First-principles data

| Crystal | Space group | Functional | Result |
|---|---|---|---|
| MnZn₃O₄ | Pmn2₁ | r2SCAN+U | average Zn Bader charge 1.28 e; average Mn Bader charge 1.46 e; average O Bader charge -1.32 e |
| Pd₄Ag₃YO₁₂ | Im3̄ | r2SCAN | imaginary dielectric function ε_2 (interband only) at 0.5 eV 22; imaginary dielectric function ε_2 (interband only) at 0.75 eV 6.4; imaginary dielectric function ε_2 (interband only) at 1 eV 4.7; imaginary dielectric function ε_2 (interband only) at 1.25 eV 7.4; imaginary dielectric function ε_2 (interband only) at 1.5 eV 10; imaginary dielectric function ε_2 (interband only) at 2 eV 13 |
| C11H16ClNO2 | P-1 | r2SCAN+rVV10 | B/G 3.95; P-wave velocity V_P 3.85 km s⁻¹; shear-wave speed c_s 1.68 km s⁻¹; average sound velocity 1.89 km s⁻¹; θ_D 272 K; κ_L,min 0.94 W/(m K) |
| SnTl₂MnPo₄ | I4̄2m | r2SCAN+rVV10 | hole effective mass in the ab plane 0.37 m₀; hole effective mass along the c axis 1.9 m₀ |
| GaMg₃Y₄ | P4/mmm | r2SCAN | volume magnetization μ_0M 0.044 T; Fermi-level spin polarization 13 % |
| C₁₅H₁₆O₅ | P1̄ | r2SCAN+rVV10 | volume per atom 8.8 Å^3/atom |
| CoCd₂Na₃O₆ | C2/m | r2SCAN+U shifted to the HSE06 gap | computed E_onset − E_g 0.06 eV; photon energy at which the direct absorption coefficient reaches 10 μm⁻¹ 0.62 eV; direct optical absorption coefficient α at λ = 589 nm 10 per μm; ideal PCE at 0.5 μm absorber thickness (direct transitions only) 16.3 % |
| KSO₃Cl | Pnma | r2SCAN | K 3p PDOS per atom integrated over occupied states 6.0; barycentre of the filled part of the K 3p band referenced to the valence band edge E_v -10.80 eV; S 3p PDOS per atom integrated over occupied states 1.4; barycentre of the filled part of the S 3p band referenced to the valence band edge E_v -5.76 eV; Cl 3p PDOS per atom integrated over occupied states 5.3; barycentre of the filled part of the Cl 3p band referenced to the valence band edge E_v -1.42 eV |
| Li₂O | Pnma | r2SCAN | hole effective mass along [100] 1.3 m₀; b-axis hole mass m_h,b 2.3 m₀; hole effective mass along the c axis 4.2 m₀ |
| C₇H₁₅B₁₀N | P1̄ | r2SCAN+rVV10 | V_zz(N) -9.72 ×10²¹ V/m²; EFG asymmetry parameter η at the N site 0.32; N quadrupolar coupling constant C_Q (absolute value) 4.80 MHz; frequency of the uppermost N NQR line 3.98 MHz |
| Sr3Th3NpN8 | R-3m | r2SCAN | energy separation to the next valence band of the same spin 0.21 eV |
| AlCo₂Tm₂ | Immm | r2SCAN | Al quadrupolar coupling constant C_Q (absolute value) 10.3 MHz; frequency of the uppermost Al NQR line 2.82 MHz |
| C₂₆H₃₀Cl₂F₂N₄O₂Pd | P1̄ | r2SCAN+rVV10 | volume per atom 9.3 Å^3/atom |
| Ca₃F₇ | C2/m | r2SCAN | computed derivative of the smallest direct gap with respect to ln V 3.87 eV; logarithmic derivative of the magnetic moment with respect to volume 0.14; bulk modulus 55.0 GPa |
| PtCo₂Cs₂Se₄ | Fmmm | r2SCAN+rVV10 | average Cs Bader charge 0.78 e; average Co Bader charge 0.53 e; average Pt Bader charge -0.17 e; average Se Bader charge -0.61 e |
| Gd₂Si₂O₇ | C2/m | r2SCAN | Curie-Weiss temperature θ_CW -10 K |
| CsBa2Cr2H11 | I4/mmm | r2SCAN | magnetic moment 0.00 μB per atom |
| InZnNiTi | F4̄3m | r2SCAN | unscreened Drude plasma frequency ħω_p 4.22 eV; energy of the lowest-lying plasmon 13.75 eV; α_s (opaque sample) 50 %; fraction of daylight transmitted by a 10-nm-thick film 28 %; mean imaginary dielectric constant ε₂ due to interband transitions at wavelengths of 800 to 2500 nm 20 |
| C16H24CoN2O14S2 | P-1 | r2SCAN+rVV10 | average N Bader charge 0.29 e; average H Bader charge 0.37 e; average Co Bader charge 1.46 e; average C Bader charge 0.21 e; average O Bader charge -1.05 e; average S Bader charge 0.17 e |
| CrWV₆ | Cmmm | r2SCAN | DOS at E_F with SOC 1.24 per eV per atom; cohesive energy with SOC 4.85 eV per atom |
| Ni₄TbAs₂ | P4₂/mnm | r2SCAN | K_0 161 GPa |
| Cu₅Ge₂ | R3̄m | r2SCAN | unscreened Drude plasma frequency ħω_p 7.53 eV; minimum Drude plasma frequency over polarization directions 7.11 eV; energy of the lowest-lying plasmon 2.34 eV; width of the transparent window on the high-energy side of the plasmon 0.00 eV; plasmonic figure of merit −ε′/ε″ at 633 nm 3.1; α_s (opaque sample) 26 % |
| TiSrSi₂O₇ | Cmcm | r2SCAN | Ti quadrupolar coupling constant C_Q (absolute value) 8.23 MHz; frequency of the uppermost Ti NQR line 1.74 MHz; V_zz(Si) 2.35 ×10²¹ V/m²; EFG asymmetry parameter η at the Si site 0.83 |
| MoZrC₂ | R3̄m | r2SCAN | K_0 289 GPa |
| CuRe₂N₄H₁₂O₈ | P1̄ | r2SCAN+rVV10 | magnetic moment 0.04 μB per atom |
| Sr₅Sb₄ | Cmce | r2SCAN+rVV10 | K_0 36 GPa |
| Mo₄Zr₉B | P6₃/mmc | r2SCAN | imaginary dielectric function ε_2 (interband only) at 3 eV 20; imaginary dielectric function ε_2 (interband only) at 5 eV 10 |
| ordered Ca₂Ge₀.₅Si₀.₅ | R3̄m | r2SCAN | formation energy from the elements -0.64 eV per atom |
| RhCeC₂ | P4₃ | r2SCAN | formation energy from the elements -0.42 eV per atom |
| InSr₂Si₂ | Cmmm | r2SCAN | elastic stiffness C44 30.9 GPa; elastic stiffness C55 44.2 GPa; elastic stiffness C66 30.1 GPa |
| ZnCuTi₂ | Fm3̄m | r2SCAN | Ti–Cu nearest-neighbor distance 2.69 Å; Ti–Zn nearest-neighbor distance 2.69 Å |
| Sc2SiO5 | I41/amd | HSE06 | computed electronic band gap 4.52 eV |